DFT results

When Ta₂Pd in #69 is calculated with HSE06, the bulk modulus is 212 GPa.